At the PBE+D3(BJ) level, rock-salt AgF (space group Fm-3m) shows a mean Fermi velocity of 2.053 10⁵ m/s, an elastic constant C11 of 74.83 GPa, an elastic constant C12 of 62.88 GPa and an elastic constant C44 of -4.85 GPa.
At the PBE level, BaPtAl (space group P6̄m2) (remark: doubtful) shows a mean Fermi velocity of 3.709 10⁵ m/s.
At the PBEsol level, MnPtNi₂ (space group R3̄m) (remark: not the ground state) shows a mean Fermi velocity of 2.410 10⁵ m/s, a spin polarisation near the Fermi level of -1.76 % and a largest spin moment on one atom of 2.800 μB.
According to PBEsol, dhcp Al (input structure in space group P63/mmc) (remark: doubtful) has a mean Fermi velocity of 13.04 10⁵ m/s.